[HSE12s] Pt3ZnGa2 in P4/mmm: mean atomic volume = 14.6 Å³/atom